First-principles data

compound & symmetry & system & theory & calculated band-gap energy [eV] & experimental value \\
\hline
cubic Li2IrIn & F-43m & - & AM05 & 0.0 & - \\
cubic TaNiGa & F-43m & under biaxial strain of +2% in the (001) plane & B1WC & 0.6 & - \\
orthorhombic TiNb2B4 & Immm & - & hybrid DFT (HSE06) & 0.0 & - \\
tetragonal CaAuAgGe2 & I-4m2 & - & hybrid DFT (HSE06) & 0.0 & - \\
tetragonal GaAl4As2Sb3 & I-4m2 & - & hybrid DFT (HSE06) & 1.6 & - \\
rocksalt BaO & - & [001]–[110] shear strain: +1.5% & DFT (r2SCAN) & 2.4 & unstrained BaO (Fm-3m): band gap 3.9 eV \\
trigonal ScInGaN3 & P3m1 & at 12 GPa & QSGW & 3.4 & - \\
rhombohedral ZrTi2N3 & R32 & - & SCAN+rVV10 & 0.0 & - \\